{"formula": "Sc2GeSiO7", "sg": "Cm", "xc": "DFT-LDA", "calculated largest Eg near the Fermi energy [eV]": 4.265, "calculated energy gap between occupied and unoccupied states [eV]": 4.265}
{"formula": "Ti2NbTa2C5", "sg": "R3m", "case": "P at the C position (site 3 of 5), P doping level: 5%", "xc": "r2SCAN meta-GGA", "D(E) averaged from about 0.4 eV below to about 0.4 eV above EF [states/eV per atom]": 0.296}